A Si atom (bonded to 4 O at 1.58 to 1.63 Å; 3.0 Å from the defect's centre; 2.9 Å into the amorphous SiO2 from the interface) at an O vacancy with added F (charge +1; 5.7 Å into the amorphous SiO2 from the interface) in a stack of a-SiO₂-coated a-InGaZnO₄ was studied in r²SCAN ΔSCF on HSE06 geometries (remark: atoms' shifts narrowly missed their lab check; one small model of the interface; the frozen core made Si's shifts 12% too large in test molecules), where its ΔBE (Si 2p, same atom, with defect minus without) equals 0.25 eV.
pyridine adsorbed on amorphous Si3N4 with 4.3 F and 4.3 NH per nm² (0.86 intact molecules per nm²) was studied in r²SCAN+rVV10 (remark: not checked against measurements; one small patch, and a learned potential made the glass; the surface is metastable, as it has a lower form), where its ΔE_ads (negative means binding) equals -0.97 eV.
Within hybrid DFT (HSE06), a defect pair of an Y atom occupying a La lattice site and an O self-interstitial (Y_La–Oᵢ) in hexagonal La₂O₃ (space group P-3m1) (charge -1, spin 1/2, about Cs symmetry, nucleus: O with 1 O at 2.09 Å and 5 La at 2.35 to 3.22 Å, 2.09 Å from the atom with the most spin) (remark: this charge is never the stable one) is found to have a ¹⁷O A-tensor eigenvalue of smallest magnitude of -44.5 MHz, an intermediate-magnitude principal value of the ¹⁷O hyperfine tensor of -44.6 MHz, a ¹⁷O principal hyperfine coupling constant (largest in magnitude) of -244 MHz and a core-polarisation term of the isotropic ¹⁷O HFCC of 57.7 MHz.
The band of the bend of SiH bonded to three Si (10 modes per cell) at the reacting site before the step Si-H* + Ir(acac)3 → Si-Ir(acac)2* + Hacac on H–Si(100)(2×1) with one Si–H bond per dimer atom (1.2 nm² per periodic cell) was studied in rev-vdW-DF2 (remark: not checked against measurements), where its infrared intensity per cell for polarization perpendicular to the surface equals 1.0 km/mol.
Within DFT (r2SCAN), an As dangling bond (backed by two Ga and one In) with added OH near the interface of Al2O3 on In0.5Ga0.5As(110) (d = 1.0 Å from interface 2 into In₀.₅Ga₀.₅As, lower In₀.₅Ga₀.₅As(110)/Al₂O₃ interface) (remark: one site in one model; shallow levels aren't counted; a lower structure may be missing; the passivant also bonds to other atoms) is found to have a charge state stable throughout the band gap of In₀.₅Ga₀.₅As of 0.00 e.
Within LAK on r²SCAN geometries, an O atom (bonded to 1 Ga and 2 Zn; 3.04 Å from the defect) at an O vacancy (charge 0; the missing O was bonded to 1 In and 2 Ga; nearest metals In at 1.2 Å, Ga at 1.6 Å, Ga at 3.2 Å, Ga at 3.3 Å and Ga at 3.4 Å) in amorphous multicomponent oxide with In, Ga and Zn cations in a mole ratio of 1:4:1 (remark: such values missed their lab check; a learned potential made the glass; includes a lasting rearrangement of the glass) is found to have a C_Q(¹⁷O) of 5.86 MHz.
Within optB88-vdW//rev-vdW-DF2, AlI₂ on Al/Co-terminated CoAl(110) in the presence of preadsorbed chlorine (6.6 × 10¹⁴ atoms/cm²) (slab cell with a surface area of 0.91 nm²) (remark: the same calculation in rev-vdW-DF2 missed its lab check on clean surfaces; an adsorbed state may be short-lived) is found to have a formation energy E_f with respect to solid aluminum and gaseous HI and H₂ of -3.61 eV.
Ni3Sn4 (space group C2/m) (Ni3Sn4-type structure, axes b < c < a, β = 105°, in tension along [001], other stresses relaxed) was studied in DFT (r2SCAN), where its ΔV/V_0 at 1% tensile strain equals 0.4 %, its ΔV/V_0 at 2.5% tensile strain equals 0.9 %, its ΔV/V_0 at 5% tensile strain equals 1.8 %, its ΔV/V_0 at 7.5% tensile strain equals 2.7 %, its ΔV/V_0 at 8.8% tensile strain equals 3.1 % and its ΔV/V_0 at 10% tensile strain equals 3.4 %.
Sb substituted at the Ti position in non-crystalline TiN (unweighted average over sites) was studied in DFT (r2SCAN) (remark: a learned potential made the glass), where its Bader charge on the Sb atom equals 0.45 e, its Bader region volume of the Sb atom equals 21.0 Å³, its Sb magnetic moment equals 0 μB and its NN distance around Sb equals 2.15 Å.
Within hybrid DFT (HSE06), Ca on Ga's site in beta-Ga2O3 (space group C2/m) (charge 0, spin 1/2, on the Ga site with 6 O at a mean 2.00 Å, about C1 symmetry, nucleus: O with 2 Ga at 1.91 to 2.07 Å and 1 Ca at 2.32 Å, with the most spin) is found to have a ¹⁷O A-tensor eigenvalue of smallest magnitude of 70.3 MHz, an intermediate-magnitude principal value of the ¹⁷O hyperfine tensor of 73.4 MHz, a ¹⁷O principal hyperfine coupling constant (largest in magnitude) of -308 MHz and a core-polarisation term of the isotropic ¹⁷O HFCC of 107 MHz.
Within rev-vdW-DF2//r²SCAN+rVV10, the removal of one surface atom as AlF3(g) on initially pristine α-Al₂O₃(0001) with HF adsorbed at 7.3 nm⁻² (1.37 nm² slab cell) (remark: not checked against measurements; a rebuilt layer, which a real surface needn't reach; an upper bound) is found to have a removal energy of the most easily removed site found, with surface species providing any ligands of 3.67 eV.
The band of the N-C stretch of CH3 bonded to N (mixed with the N-C stretch of CH2 bonded to N and Ru; one mode per cell) at the reacting site after the step NMe2* → MeN=CH2* + H* (earlier: NMe2 is adsorbed alone) on bare Ru(0001) surface (1.0 nm² per periodic cell) was studied in DFT-PBEsol (remark: such values missed their lab check in r2SCAN+rVV10; the product may have lower forms), where its harmonic vibrational wavenumber ν̃ equals 1106 cm⁻¹.
IrF₆ adsorbed on an IrSi(011) slab (axes b < a < c), Si-terminated and precovered with 19.1 Ir per nm² (slab cell with a surface area of 1.57 nm²) was studied in r²SCAN+rVV10//rev-vdW-DF2 (remark: the same calculation in rev-vdW-DF2 missed its lab check on clean surfaces), where its binding energy to the surface (negative if bound) equals -3.00 eV.
Within DFT-PBEsol, the band of the skeletal bend at Mo bonded to five F and two O (mixed with the skeletal bend at Hf bonded to F and six O; the lower in wavenumber of 2 such; one mode per cell) at the reacting site after the step O-H* + MoF6 → O-MoF5* + HF on hydroxylated (-111) face of monoclinic-phase HfO₂ with singly coordinated OH at 2.3 nm⁻² and bridging OH at 2.3 nm⁻² (1.3 nm² per periodic cell) (remark: not checked against measurements; other bonds also changed, which the equation doesn't show; the product may have lower forms; less sure, as it couples to atoms that were held; rough, from few k-points) is found to have an infrared intensity per cell, sum of the two in-plane polarizations of 6.9 km/mol.
interstitial B at the coincidence interface of Si-terminated NiSi2(111) with O-terminated α-quartz SiO2(0001) (solute coverage 1 atom per 0.88 nm², 7:4 coincidence cell, 19.1° rotation, SiO₂ strained 2.4% and 2.4%) was studied in RPBE (remark: not checked against measurements; an idealized interface, with no sites tried inside the SiO2; the partner has distorted; may depend strongly on the coverage), where its minimum segregation energy over all sites, referenced to an interstitial site in bulk NiSi₂ (negative = attractive) equals -2.56 eV.
Within r²SCAN ΔSCF, a Ga atom (with a share of the trapped electrons; neighbours O at 1.83, 1.90 and 1.95 Å; nearest metal Ga at 2.43 Å; 3.82 Å from the defect) at interstitial H (charge -1; as a hydroxyl; nearest metals Ga at 2.4 Å, Ga at 2.5 Å, Ga at 2.8 Å, Ga at 3.0 Å and Ga at 3.2 Å) in amorphous Ga-Zn oxide (Ga:Zn = 5:1) (remark: not checked against measurements; a learned potential made the glass; metals trap two of the electrons; includes a lasting rearrangement of the glass; without the cell's charged background, about 0.2 eV higher per unit of positive charge) is found to have an E_B(Ga 2p) − ⟨E_B(Ga 2p, defect-free film)⟩ of -1.00 eV.
N on O's site in amorphous Ga-Zn oxide (Ga:Zn = 2:1) was studied in hybrid DFT (HSE06) (remark: a learned potential made the glass; not checked against measurements, and a related check on crystals missed), where its standard deviation of the ε(+1/-1) transition level across defect sites equals 0.22 eV and its intersite standard deviation of the height of the (+1/-1) level above the top of the valence band equals 0.29 eV.
A Hg atom occupying a Si lattice site (HgSi) in 4H-SiC (space group P6₃mc) (4H polytype, charge -1, spin 1/2, on the hexagonal site of Si, about C1 symmetry, nucleus: C with 4 Si at 1.88 to 1.89 Å, 2.87 Å from the atom with the most spin) was studied in DD-PBE0 on HSE06 geometries, where its ¹³C Fermi contact term a equals 11.8 MHz, its dipolar ¹³C hyperfine coupling constant T (A∥ = a_iso + 2T) equals 8.08 MHz and its Voronoi spin population of the atom equals 0.070 electrons.
Within hybrid DFT (HSE06), a defect pair of a N atom occupying an O lattice site and a Sc atom occupying a Zr lattice site (NO–ScZr) in monoclinic ZrO₂ (space group P2₁/c) (charge -1, spin 1/2, on the O site with 4 Zr at a mean 2.21 Å, about C1 symmetry, nucleus: O with 3 Zr at 2.05 to 2.18 Å, 2.83 Å from the atom with the most spin) (remark: this charge is never the stable one) is found to have a ¹⁷O A-tensor eigenvalue of smallest magnitude of -2.48 MHz, an intermediate-magnitude principal value of the ¹⁷O hyperfine tensor of -2.59 MHz, a ¹⁷O principal hyperfine coupling constant (largest in magnitude) of -16.9 MHz and a core-polarisation term of the isotropic ¹⁷O HFCC of 3.80 MHz.
Within binary-encounter-Bethe (BEB) theory on G0W0 levels//ωB97X-D3(BJ), gaseous pyrazine (remark: not checked against measurements) is found to have a σ_ion (total, electron impact, 10 eV) of 0.0117 Å², a σ_ion (total, electron impact, 12 eV) of 0.497 Å², a σ_ion (total, electron impact, 15 eV) of 1.68 Å², a σ_ion (total, electron impact, 20 eV) of 4.13 Å², a σ_ion (total, electron impact, 30 eV) of 8.00 Å² and a σ_ion (total, electron impact, 50 eV) of 11.4 Å².
An O atom (bonded to 4 Zn; 3.50 Å from the defect) at interstitial H (charge +1; as a hydroxyl; nearest metals Zn at 2.4 Å, Zn at 2.5 Å, Zn at 2.7 Å, In at 2.8 Å and Zn at 3.0 Å) in amorphous In-Zn mixed oxide with a molar In-to-Zn ratio of 1:3 was studied in LAK on r²SCAN geometries (remark: such values missed their lab check; a learned potential made the glass), where its C_Q(¹⁷O) equals 2.71 MHz.
Within r²SCAN on HSE06 geometries, a defect pair of an Al atom occupying a Hf lattice site and a N atom occupying an O lattice site (AlHf–NO) in Hf1 O4 Zr1 (space group Pc) (polar orthorhombic phase, Hf and Zr in alternate (001) planes, charge +1, spin 1/2, on the O site with 2 Hf and 1 Zr at a mean 2.11 Å, about C1 symmetry, nucleus: Zr with 7 O at 2.04 to 2.30 Å, 3.08 Å from the atom with the most spin) is found to have a ⁹¹Zr nuclear quadrupole coupling constant (NQCC) of -40.6 MHz and a Voronoi spin population of the atom of 0.010 electrons.
zinc blende ZnO with Hf on 2.08% of the cation sites and compensating vacancies on 2.08% of the cation sites (stress-free, one quasi-random Zn46HfO48 cell) was studied in HSE06 on r²SCAN+rVV10 geometries (remark: not checked against measurements), where its VBM relative to wurtzite, aligned at the anions equals -0.11 eV and its conduction band minimum relative to that of the wurtzite phase, anion-aligned equals -0.12 eV.
Within r²SCAN+rVV10, the band of the rock of CH3 bonded to C (mixed with the N-C stretch of CH2 bonded to C and N; C-C stretch of CH3 bonded to C; the 3rd highest in wavenumber of 4 such; one mode per cell) at the reacting site after the step O-H* + Hf(NEtMe)4 → O-Hf(NEtMe)3* + HNEtMe on amorphous SiO₂ with 4.1 OH/nm² (1.5 nm² per periodic cell) (remark: one small patch, and a learned potential made the glass; the product may have lower forms) is found to have a relative contribution of the named vibration to the band of 25 %.